Calculated properties

BaAl4O7 [#31], Cl_O, Wyckoff site 4b, x = 0.13, y = 0.73, z = 0.83
functional: r²SCAN with HSE06 band edges
(-1/+1) charge transition level above the VBM: 5.72 eV
(-1/+1) charge transition level below the CBM: 0.34 eV

Ca2Al2O5 [Fmmm], Al on Ca's site, in the growth that favours it most
functional: r²SCAN with HSE06 band edges
remark: further charges may be stable
defect formation energy with EF halfway between the VBM and CBM: 0.88 eV

trigonal K2GeF6, V_F
functional: DD-RSH-CAM
(0/+1) charge transition level above the VBM: 9.38 eV
(0/+1) charge transition level below the CBM: 4.09 eV
(-1/0) charge transition level above the VBM: 9.71 eV
(-1/0) charge transition level below the CBM: 3.76 eV

monoclinic ZrO2, Ga_Zr
functional: PBE0
remark: the host may rearrange around Ga_Zr(+1); the host may rearrange around Ga_Zr(+2)
(+1/+2) charge transition level above the VBM: 0.63 eV

MgFeF4 [#15], V_Fe^{0}, Fe-rich
functional: r²SCAN+U
change in total magnetization: 2 μB

Ca2VO4Cl [Pbcm], Mo on V's site
functional: r²SCAN with HSE06 band edges
(0/+1) charge transition level above the VBM: 3.58 eV
(0/+1) charge transition level below the CBM: 1.35 eV
(-1/0) charge transition level above the VBM: 4.70 eV
(-1/0) charge transition level below the CBM: 0.24 eV

brownmillerite Sr2In2O5, N_O, Wyckoff site 4b, x = 0.25, y = 0.62, z = 0.39
functional: r²SCAN with HSE06 band edges
unpaired-spin count for q = 0: 1
unpaired-spin count for q = -1: 0.00

SrCaGe2 (001) surface [#26], Sr termination above Ge
functional: r2SCAN
work function Φ: 2.23 eV